When Pd4LaP2 in No. 136 is calculated with DFT (r2SCAN), the density of states within about 0.4 eV of the Fermi level is 0.597 states/eV per atom.
When CdAg2SiSSe3 in No. 8 is calculated with DFT (PBEsol), the formation energy is -0.35 eV per atom.
When the (100) surface plane of Fe2USi2 in No. 139 (7.8 Å slab) is calculated with SOGGA (remark: doubtful), the net magnetic moment is 0.06 μB per atom.
When the (010) surface plane of Mo3Ta5 in No. 12 (8.0 Å slab) is calculated with HISS, the work function is 3.80 eV.